Q: What does r²SCAN give for monoclinic PdCuGe [C2/m]?
A: The magnitude of CQ(Cu) is 6.99 MHz, the highest nuclear quadrupole resonance frequency of copper is 3.65 MHz, the germanium electric field gradient (Vzz) is 7.33 ×10²¹ V/m², the electric field gradient asymmetry η at the germanium nucleus is 0.69, the magnitude of CQ(Ge) is 34.7 MHz and the highest nuclear quadrupole resonance frequency of germanium is 5.56 MHz.

Q: What does r²SCAN give for tetragonal Sc2TiCu [P4/mmm]?
A: The magnitude of CQ(Ti) is 3.97 MHz, the highest nuclear quadrupole resonance frequency of titanium is 0.851 MHz, the copper electric field gradient (Vzz) is -1.81 ×10²¹ V/m², the electric field gradient asymmetry η at the copper nucleus is 0.00, the magnitude of CQ(Cu) is 9.65 MHz and the highest nuclear quadrupole resonance frequency of copper is 4.83 MHz.

Task: estimate the r²SCAN result for tetragonal Ho2InGe2 [P4/mbm].
Answer: magnitude of CQ(Ge) 54.2 MHz and highest nuclear quadrupole resonance frequency of germanium 9.02 MHz

Q: What does r²SCAN give for HfTa14Nb [Cmmm]?
A: The magnitude of CQ(Nb) is 13.5 MHz and the highest nuclear quadrupole resonance frequency of niobium is 2.18 MHz.

Task: estimate the r²SCAN result for Nb2MoFe [P4/mmm].
Answer: magnitude of CQ(Mo) 1.74 MHz, highest nuclear quadrupole resonance frequency of molybdenum 0.522 MHz, iron electric field gradient (Vzz) -1.40 ×10²¹ V/m² and electric field gradient asymmetry η at the iron nucleus 0.00

Task: estimate the r²SCAN result for trigonal CsK2Yb(PO4)2 [P-3m1].
Answer: magnitude of CQ(K) 0.059 MHz, highest nuclear quadrupole resonance frequency of potassium 0.030 MHz, phosphorus electric field gradient (Vzz) -2.62 ×10²¹ V/m² and electric field gradient asymmetry η at the phosphorus nucleus 0.00

Task: estimate the r²SCAN+rVV10 result for tetragonal MnInAlSe4 [I-4].
Answer: magnitude of CQ(In) 9.27 MHz, highest nuclear quadrupole resonance frequency of indium 1.54 MHz, aluminum electric field gradient (Vzz) 0.53 ×10²¹ V/m², electric field gradient asymmetry η at the aluminum nucleus 0.00, magnitude of CQ(Al) 1.89 MHz and highest nuclear quadrupole resonance frequency of aluminum 0.567 MHz

Task: estimate the r²SCAN+rVV10 result for monoclinic NaCrP2Se6 [C2].
Answer: magnitude of CQ(Cr) 1.11 MHz, highest nuclear quadrupole resonance frequency of chromium 0.580 MHz, phosphorus electric field gradient (Vzz) 0.168 ×10²¹ V/m² and electric field gradient asymmetry η at the phosphorus nucleus 0.65

Q: What does r²SCAN+U give for tetragonal MgMnSi4O10 [P4/ncc]?
A: The magnitude of CQ(Mn) is 124 MHz, the highest nuclear quadrupole resonance frequency of manganese is 37.3 MHz, the silicon electric field gradient (Vzz) is -2.97 ×10²¹ V/m² and the electric field gradient asymmetry η at the silicon nucleus is 0.33.

Task: estimate the r²SCAN+rVV10 result for tetragonal LiGa4AlTe8 [P-42m].
Answer: magnitude of CQ(Ga) 15.7 MHz, highest nuclear quadrupole resonance frequency of gallium 8.58 MHz, aluminum electric field gradient (Vzz) 0.076 ×10²¹ V/m², electric field gradient asymmetry η at the aluminum nucleus 0.00, magnitude of CQ(Al) 0.269 MHz and highest nuclear quadrupole resonance frequency of aluminum 0.081 MHz

Task: estimate the r²SCAN result for hexagonal La3Pd2In3 [P-62m].
Answer: magnitude of CQ(Pd) 203 MHz, highest nuclear quadrupole resonance frequency of palladium 61.0 MHz, indium electric field gradient (Vzz) -9.86 ×10²¹ V/m², electric field gradient asymmetry η at the indium nucleus 0.40, magnitude of CQ(In) 184 MHz and highest nuclear quadrupole resonance frequency of indium 30.3 MHz

Task: estimate the r²SCAN+U result for monoclinic SrCuRuO5 [C2/c].
Answer: magnitude of CQ(Cu) 70.0 MHz, highest nuclear quadrupole resonance frequency of copper 35.0 MHz, ruthenium electric field gradient (Vzz) 4.19 ×10²¹ V/m², electric field gradient asymmetry η at the ruthenium nucleus 0.95, magnitude of CQ(Ru) 46.6 MHz and highest nuclear quadrupole resonance frequency of ruthenium 12.4 MHz

Task: estimate the r²SCAN result for orthorhombic YbMnGe [Pnma].
Answer: magnitude of CQ(Ge) 19.2 MHz and highest nuclear quadrupole resonance frequency of germanium 3.18 MHz

Task: estimate the r²SCAN result for high carnegieite (NaAlSiO4).
Answer: magnitude of CQ(Al) 1.70 MHz, highest nuclear quadrupole resonance frequency of aluminum 0.511 MHz, silicon electric field gradient (Vzz) -0.78 ×10²¹ V/m² and electric field gradient asymmetry η at the silicon nucleus 0.00

Task: estimate the r²SCAN+rVV10 result for trigonal RbKCeBr6 [P-31c].
Answer: magnitude of CQ(Br) 66.1 MHz and highest nuclear quadrupole resonance frequency of bromine 33.4 MHz

Task: estimate the r²SCAN+rVV10 result for SrCa2SnN [P4/mmm].
Answer: magnitude of CQ(Ca) 8.80 MHz, highest nuclear quadrupole resonance frequency of calcium 1.88 MHz, tin electric field gradient (Vzz) -6.11 ×10²¹ V/m², electric field gradient asymmetry η at the tin nucleus 0.00, nitrogen electric field gradient (Vzz) 0.26 ×10²¹ V/m² and electric field gradient asymmetry η at the nitrogen nucleus 0.00